First-principles data

| Compound | Space group | Functional | Result |
|---|---|---|---|
| HgLi₄P₂ | Cc, No. 9 | r²SCAN+rVV10 | volumetric mass density 4.43 g/cm^3; energy above the convex hull of competing phases 30 meV atom⁻¹; atomization energy per atom 2.64 eV/atom |
| ordered Ga₀.₇₅Al₀.₂₅Sb | I4̄2m, No. 121 | r²SCAN+rVV10 | volumetric mass density 5.24 g/cm^3; energy above the convex hull of competing phases 2 meV atom⁻¹; atomization energy per atom 3.21 eV/atom |
| PbHfO4 | Cmmm | DFT (r2SCAN) | volumetric mass density 9.36 g/cm^3; energy above the convex hull of competing phases 30 meV atom⁻¹; atomization energy per atom 5.78 eV/atom |
| Cu₄InMg₄Sn₃ | P4̄3m, No. 215 | DFT (r2SCAN) | volumetric mass density 5.76 g/cm^3; energy above the convex hull of competing phases 13 meV atom⁻¹; atomization energy per atom 3.05 eV/atom; density of states at the Fermi energy 0.33 per eV per atom |
| ordered ZnTe₀.₅Se₀.₅ | P4̄m2, No. 115 | r²SCAN+rVV10 | volumetric mass density 5.56 g/cm^3; energy above the convex hull of competing phases 25 meV atom⁻¹; atomization energy per atom 2.80 eV/atom |
| GaO₆Sc₃ | R3̄, No. 148 | DFT (r2SCAN) | volumetric mass density 4.39 g/cm^3; energy above the convex hull of competing phases 11 meV atom⁻¹; atomization energy per atom 6.60 eV/atom |
| Ru2VIn | Fm-3m | r²SCAN+rVV10 | volumetric mass density 10.41 g/cm^3; energy above the convex hull of competing phases 50 meV atom⁻¹; atomization energy per atom 5.48 eV/atom |
| FeGaN₂ | Pna2₁, No. 33 | DFT (r2SCAN) | volumetric mass density 5.60 g/cm^3; energy above the convex hull of competing phases 62 meV atom⁻¹; atomization energy per atom 4.61 eV/atom |
| Be₂O₃Zn | I4̄m2, No. 119 | DFT (r2SCAN) | volumetric mass density 4.39 g/cm^3; energy above the convex hull of competing phases 91 meV atom⁻¹; atomization energy per atom 5.37 eV/atom |
| scheelite-type dysprosium vanadate | - | DFT (r2SCAN) | volumetric mass density 6.53 g/cm^3; energy above the convex hull of competing phases 23 meV atom⁻¹ |
| Ge₂Ta₃ | P4/mbm, No. 127 | DFT (r2SCAN) | volumetric mass density 13.87 g/cm^3; energy above the convex hull of competing phases 77 meV atom⁻¹; atomization energy per atom 6.65 eV/atom; density of states at the Fermi energy 0.53 per eV per atom |
| InO₈V₃ | P1, No. 1 | r²SCAN+U | volumetric mass density 4.41 g/cm^3; energy above the convex hull of competing phases 88 meV atom⁻¹ |